transition-state theory on ωB97M(2)//PBE0-D3(BJ) predicts that the gas-phase reaction GaH3 + H2S → GaH2(SH) + H2 (remark: not checked against measurements; the barrier from the reactants' complex may be much higher) has a log10 of the pseudo-first-order rate constant in s⁻¹ at 100 Pa of co-reactant and 200 °C of -1.0, a log10 of the pseudo-first-order rate constant in s⁻¹ at 100 Pa of co-reactant and 300 °C of -0.2 and a log10 of the pseudo-first-order rate constant in s⁻¹ at 100 Pa of co-reactant and 400 °C of 0.4.

ωB97M-V without VV10//ωB97X-D3(BJ) gives gaseous GeCl3(NCO) (name: trichloro(isocyanato)germane) a μ of 0.68 D.

RPBE//r2SCAN+rVV10 gives the reaction Al(CH3)3(g) + NH2* → NH(Al(CH3)2)* + CH4(g) (exchange with a surface group; the two bonds swap partners) at a surface Ga atom on otherwise clean (10-10)-oriented GaN surface (co-adsorbed H on an adjacent N, slab supercell with 1.32 nm² surface area per side) (remark: not checked against measurements) a barrier height referenced to the adsorbed state of 1.70 eV, an energy of the transition state above the separated reactants of 0.52 eV and a reverse barrier height with respect to the products in their adsorbed state of 1.35 eV.

r2SCAN+rVV10 predicts that a vacuum-separated HfO₂ (111) slab containing 5 cation layers and constructed from the monoclinic structure (space group P21/c) (O → NH substitution, 2 per 49 Å² on each side) (remark: not checked against measurements) has a cation layer 1 effective coordination number (layers numbered from the surface, mean of top and bottom) of 5.6, a cation layer 2 effective coordination number (layers numbered from the surface, mean of top and bottom) of 6.8 and a cation layer 3 effective coordination number (layers numbered from the surface, mean of top and bottom) of 6.7.

HSE06 on r2SCAN geometries gives a Zn atom (bonded to 5 O at 1.93 to 2.45 Å) in amorphous indium gallium zinc oxide with an atomic ratio of In:Ga:Zn = 2:1:1 (defect-free quenched configuration #4) (remark: such values missed their lab check; a learned potential made the glass) a zinc-67 quadrupolar coupling C_Q of -21.8 MHz.

harmonic transition-state theory on RPBE//rev-vdW-DF2 predicts that *CH₃F → *CH₃ + *F on the Al/Ni-terminated NiAl(110) facet (remark: the reactant is unbound in this method, so this means little) has a log10(kf/s⁻¹) at 200 °C of 5.7, a log10(kf/s⁻¹) at 300 °C of 7.0 and a log10(kf/s⁻¹) at 400 °C of 7.9.

r2SCAN gives the (011) twin boundary in C54 TiSi₂ decorated with F interstitials (0.88 solutes/nm², a < b < c setting) (remark: not checked against measurements) a ΔE_seg, most stable site, referenced to the like site in bulk TiSi₂ (negative for binding) of -1.11 eV.

ωB97X-D3(BJ) predicts that gaseous Se(NMe2)(OH)⁺ (doublet, cation of: (dimethylamido)(hydroxo)selenium) has a zero point energy (ZPE) of 2.635 eV.

PBE0-D3(BJ)//ωB97X-D3(BJ) predicts that the IrF⁺ + NH₂⁻ channel in the electron-impact ion-pair dissociation of gas-phase IrF(NH₂) (remark: not checked against measurements; a ground state's spin is unsure) has a 0 K thermochemical threshold energy of 12.53 eV.

r2SCAN+rVV10 predicts that a substrate-free Hf₀.₅Zr₀.₅O₂ film 6 cation layers thick, cut parallel to the (010) plane of the antipolar Pbca crystal (indexed on a 10.0 × 5.2 × 5.1 Å cell, Hf and Zr in alternate planes, in-plane lattice relaxed, with areas as cut, bare) (remark: not checked against measurements) has an average bond length d_avg of O coordinated to 2 metal atoms at the surface with lower E_vac of 1.99 Å, an avg. O Bader charge (bound to 2 cations, lower-E_vac face) of -1.23 e, an average bond length d_avg of O coordinated to 3 metal atoms at the surface with lower E_vac of 2.15 Å, an avg. O Bader charge (bound to 3 cations, lower-E_vac face) of -1.34 e, an average bond length d_avg of O coordinated to 4 metal atoms at the surface with lower E_vac of 2.21 Å and an avg. O Bader charge (bound to 4 cations, lower-E_vac face) of -1.35 e.

PBE0-D3(BJ)//ωB97X-D3(BJ) predicts that the formation of the Zn(NC₄H₈)⁺/Cl⁻ ion pair in electron collisions with free ZnCl(NC₄H₈) molecules (ligand: pyrrolidino) (remark: not checked against measurements) has a 0 K thermochemical threshold energy of 7.88 eV.

HSE06 predicts that a Cr substitutional on Si (Cr_Si) in beta-Si₃N₄ (space group No. 176) (charge -2, spin 2, about Cs symmetry, nucleus: Si with 4 N at 1.66 to 1.75 Å, 3.11 Å from the atom with the most spin, mean of 2 alike) (remark: the isotropic part lacks core polarization) has a weakest principal silicon-29 hyperfine coupling of -7.55 MHz, a ²⁹Si principal hyperfine coupling constant (intermediate in magnitude) of -7.93 MHz and a ²⁹Si principal hyperfine coupling constant of largest magnitude of -9.62 MHz.

HSE06 predicts that an O atom (bonded to 2 Si at 1.60 to 1.61 Å with an angle of 148°; 5.7 Å into the amorphous SiO2 from the interface) in a stack of amorphous SiO₂ on an amorphous InGaZnO₄ substrate (structural model 2) (remark: one small model of the interface) has a ground-state intrinsic atomic orbital (IAO) charge on the oxygen atom of -0.93 e.

PBEsol on HSE06 geometries gives interstitial Hf (charge -2; 1.1 Å into the amorphous SiO2 from the interface; nearest its centre are Hf at 0.0 Å, O at 1.9 Å and O at 2.0 Å) in a stack of HfO₂ (monoclinic, (001) orientation) on SiO₂ (amorphous) (remark: atoms' shifts narrowly missed their lab check; one small model of the interface; includes a wider rearrangement of the stack; atoms move off their sites) an O 1s ΔBE due to the defect (initial state, single atom, r = 1.9 Å from the defect centre) of -1.96 eV, an O 1s ΔBE due to the defect (initial state, single atom, r = 2.0 Å from the defect centre) of -1.40 eV, an initial-state O 1s core-electron binding energy shift (ΔCEBE) induced by the defect on one atom lying 2.1 Å from its centre, the lower in value of 2 classes at that radius of -1.49 eV, a defect-induced initial-state O 1s binding-energy shift for one atom 2.1 Å from the defect center (higher-valued of 2 site types at that distance) of -1.23 eV, an initial-state O 1s core-electron binding energy shift (ΔCEBE) induced by the defect on one atom lying 2.2 Å from its centre, the lower in value of 2 classes at that radius of -1.36 eV and a defect-induced initial-state O 1s binding-energy shift for one atom 2.2 Å from the defect center (higher-valued of 2 site types at that distance) of -0.58 eV.

rev-vdW-DF2 gives the reaction Ru(dmbd)* → Ru* + dmbd* on Al-terminated RuAl(100) (dmbd: 2,3-dimethylbutadiene) (remark: DFT didn't follow the whole path) a r(Ru···C) of the scissile bond in the transition structure of 2.26 Å, an abs(ν_imag) at the TS, rigid slab of 77 cm^-1, a q_ads(TS), net Bader charge of -2.98 e and a ZPE(TS) − ZPE(reactant state) of -0.13 eV.

optB88-vdW//r2SCAN+rVV10 gives the reaction HfCp(NMe2)3 → C11H22HfN3* + H* (by C-H scission; HfCp(NMe2)3 = (cyclopentadienyl)tris(dimethylamido)hafnium) at a full inhibitor layer of pyrrole (bound by pyrrole → C4H4N* + ½ H2; 4.0 per nm²) on bare (111) face of copper (in-plane cell area 1.48 nm²) (remark: not checked against measurements; an unconfirmed saddle; the inhibitors move aside, over an unknown barrier) a saddle-point energy relative to the isolated reactants of -0.05 eV, a surface reaction barrier starting from the adsorbed state of 1.08 eV and a ΔE‡ shift of the TS level by the inhibitor (inhibited − uninhibited, best site on each) of 0.48 eV.

r2SCAN predicts that the vacancy-Sn pair (Va_Ga–Sn_In) in InGaZnO₄ (space group No. 10) (Ga and Zn ordered in rows, charge -2, on the In site with 6 O at 2.17 to 2.23 Å, atom: Sn with 6 O at 2.03 to 2.16 Å, part of the defect) has a net Bader charge on Sn in the ground state of 2.47 e.

ωB97M-V//ωB97X-D3(BJ) gives the gas-phase dissociative electron attachment e⁻ + HfF2(NMe2)2 → HfF2(NMe2) + NMe2⁻ (remark: not checked against measurements) a 0 K thermochemical threshold energy of 3.58 eV.

rev-vdW-DF2 predicts that the decomposition CH₃I* → CH₃* + I* over Si-terminated PtSi(011), indexed with b < a < c (remark: not checked against measurements) has a ΔEr (each adsorbed species calculated separately) of -2.28 eV.

PBE0-D3(BJ)/SMD//B3LYP-D4 gives the aqueous scission of the zirconium–oxygen bond in ZrF₃-OZr(OH)₃ (a molecular model for ZrO₂) by HF in the presence of H₃O⁺ (1 M pre-complexed etchant, +3 explicit H2O, new metal-ligand bond forms first) (remark: this method missed its lab check; the metal has fewer neighbors than in many solids, so may react far more easily than its film; the metal may hold too few waters; ωB97M-V's barriers on metals are below measured ones; forms with a further bridge, which can be much lower, were left out) a Gibbs energy of activation at 25 °C taken as the largest increase from the reactants or any preceding minimum of 51.9 kJ mol⁻¹ and a log10 k (Eyring, per bond, k in s⁻¹, 25 °C, 1 M preassociated etchant) of 3.7.

PBE0-D3(BJ) predicts that the gas-phase reaction SiMe4 + H2S → SiMe3(SH) + CH4 has an imaginary frequency of the transition state (absolute value) of 613 cm^-1, a RTS(S-H) for bond breaking of 1.872 Å, a RTS(Si-C) for bond breaking of 2.225 Å, a dTS(C-H), forming bond of 1.253 Å and a dTS(Si-S), forming bond of 2.729 Å.

HSE06 (partly with r2SCAN force constants) + T-matrix and Boltzmann transport gives an Ag substitutional on Al (Ag_Al) in alpha-Al₂O₃ (space group No. 167) (q = -2, Ag displaced from the lattice site, without electron-phonon scattering, isotropic average) (remark: the same calculation in r2SCAN missed its lab check on dopants that give free carriers; the defect's scattering is probably a little low; may not be converged in the phonon mesh) a defect concentration nd that lowers κL by 10% at room temperature of 1.5e+19 cm⁻³ and a defect concentration nd that lowers κL by 50% at room temperature of 2.5e+20 cm⁻³.

ωB97M-V//ωB97X-D3(BJ) gives the gas-phase reaction HfCl4 + HOSiH2OSiH2OH → Hf(OSiH2OSiH2OH)Cl3 + HCl (second reactant: a molecular model of a pair of neighbouring silanols; surface modeled: silica) (remark: not checked against measurements; the new group bends back onto the metal, which a surface may not allow) an enthalpy of reaction at 298 K of -59.1 kJ mol⁻¹, a reaction free energy ΔG at 100 °C and 1 bar of -45.4 kJ mol⁻¹, a reaction free energy ΔG at 200 °C and 1 bar of -41.7 kJ mol⁻¹, a reaction free energy ΔG at 300 °C and 1 bar of -38.2 kJ mol⁻¹ and a reaction free energy ΔG at 400 °C and 1 bar of -34.8 kJ mol⁻¹.

HISS predicts that a substitutional Pt atom (Pt_Ge) in diamond-cubic Ge (space group No. 227) (overall spin moment 0 μB when the defect charge is 0, 1 μB when it is -1) (remark: the spin is unsure; the carrier changes its orbital on the way; from an extrapolated curve; such barriers missed their lab check, and real ones can be far lower) has a classical e⁻ capture barrier (CCD curve crossing, q_initial = 0) of 0.37 eV.